Calculations on PtY$_{6}$Se$_{3}$S$_{2}$ (space group C2/m, #12) with DFT-HSE06 yield a calculated band gap with spin-orbit coupling of 0.00 eV.
Calculations on IrFeO$_{4}$ (space group P2/c, #13) with r2SCAN+U yield a calculated band gap with spin-orbit coupling of 0.00 eV.
With DFT-HSE06, we obtain for Ta$_{2}$CTeSe (space group P3m1, #156) a calculated band gap with spin-orbit coupling of 0.00 eV.
Calculations on Pt$_{2}$Pd$_{7}$CaSr$_{2}$ (space group R-3m, #166) with DFT-r2SCAN yield a calculated band gap with spin-orbit coupling of 0.00 eV.
With DFT-HSE06, we obtain for PtTa$_{2}$Te$_{7}$ (space group C2/m, #12) a calculated band gap with spin-orbit coupling of 0.00 eV.
With r2SCAN+rVV10, we obtain for BaZrBi2 (space group R-3m) a calculated band gap with spin-orbit coupling of 0.00 eV.
Calculations on Au$_{2}$CuMg (space group P4/mmm, #123) with DFT-r2SCAN yield a calculated band gap with spin-orbit coupling of 0.00 eV.
Calculations on SrPdTe (space group P-6m2) with DFT-HSE06 yield a calculated band gap with spin-orbit coupling of 0.00 eV.
Calculations on GaAu$_{3}$Si (space group Cmcm, #63) with DFT-r2SCAN yield a calculated band gap with spin-orbit coupling of 0.00 eV.
With DFT-r2SCAN, we obtain for La2AgAuGe2 (space group P-6m2) a calculated band gap with spin-orbit coupling of 0.00 eV.
Calculations on Pd$_{2}$YbSiP (space group I4mm, #107) with DFT-r2SCAN yield a calculated band gap with spin-orbit coupling of 0.00 eV.
With DFT-HSE06, we obtain for AgSb (space group P-1, #2) a calculated band gap with spin-orbit coupling of 0.00 eV.
Calculations on Hf6VAs2 (space group P-62m) with DFT-r2SCAN yield a calculated band gap with spin-orbit coupling of 0.00 eV.
With DFT-HSE06, we obtain for ZrHgS$_{2}$ (space group P2/m, #10) a calculated band gap with spin-orbit coupling of 0.00 eV.
With DFT-r2SCAN, we obtain for Sn$_{3}$MnCu$_{2}$S$_{8}$ (space group R-3m, #166) a calculated band gap with spin-orbit coupling of 0.00 eV.
Calculations on ordered InSb$_{0.75}$P$_{0.25}$ (space group Pmm2, #25) with r2SCAN+rVV10 yield a calculated band gap with spin-orbit coupling of 0.00 eV.